DFT results

the Σ21 (541)[-111] symmetric tilt grain boundary in rock-salt TiN / DFT-PBEsol (remark: not checked against measurements) / separation work 2.74 J/m2
Σ3 (112)[1-10] symmetric tilt grain boundary in CsCl-type NiAl / DFT-r2SCAN (remark: not checked against measurements) / separation work 3.90 J/m2